According to PBEsol, a Pb-on-Ga substitution in β-Ga₂O₃ in C2/m (charge state +1, on the octahedral gallium site) has a smallest eigenvalue of the on-site force-constant matrix of Pb of 18.0 eV/Å², a middle eigenvalue of the on-site force-constant matrix of Pb of 25.0 eV/Å² and an on-site force constant of Pb along the stiffest direction of 29.1 eV/Å².